Nb substituting for Ti in TiCoSi [P-62m] (1 in 9) was studied in DFT-HSE06 (remark: doubtful: it includes the strain energy of another functional's geometry), where its ΔE_sub equals 0.48 eV. Ti-site Co (Co_Ti) in MgS4ScTi [#74] (1 in 4) was studied in DFT-r2SCAN, where its ΔE_sub equals 3.02 eV. Co-site Mg (Mg_Co) in Heusler AlCo2Nb [#225] (1 in 16) was studied in DFT-r2SCAN, where its ΔE_sub equals 2.05 eV. Mo substituting for Ta in TaSi2 [P3212] (1 in 9) was studied in DFT-PBEsol, where its ΔE_sub equals 0.13 eV. Within DFT-PBEsol, Ga-site Ge (Ge_Ga) (site 2 of 2) in ordered In1.5Ga0.5O3 [#148] (1 in 4) (remark: doubtful) is found to have a ΔE_sub of 0.82 eV. Within rev-vdW-DF2, S-site I (I_S) (site 2 of 3) in S3Zr [#11] (1 in 24) is found to have a ΔE_sub of 0.69 eV. Within DFT-r2SCAN, W-site Ag (Ag_W) in Pt2W [#71] (1 in 9) (remark: doubtful) is found to have a ΔE_sub of 1.70 eV. Within DFT-r2SCAN, Zr substituting for Sr (next to 12 Al, 1 Ca and 3 Sr) in Sr3CaAl8 [Cm] (1 in 9) (remark: doubtful: it includes the strain energy of another functional's geometry) is found to have a ΔE_sub of 0.13 eV. Within r2SCAN+D4, Te-site Sb (Sb_Te) in BiBrCa4Te2 [#139] (1 in 10) is found to have a ΔE_sub of 2.27 eV. Co-site Fe (Fe_Co) (8-fold site) in Co5Si3 [#193] (1 in 20) was studied in DFT-r2SCAN (remark: doubtful: the cells may be in different spin or electronic states, so their differences needn't come from the stated change), where its ΔE_sub equals -0.06 eV. Ti-site Sc (Sc_Ti) (site 2 of 3) in MgNi6Ti5 [#12] (1 in 10) was studied in rev-vdW-DF2 (remark: doubtful: it includes the strain energy of another functional's geometry), where its ΔE_sub equals -0.15 eV. Pb substituting for P (site 1 of 2) in CaP [P-62m] (1 in 18) was studied in DFT-HSE06 (remark: doubtful: it includes the strain energy of another functional's geometry), where its ΔE_sub equals 2.83 eV.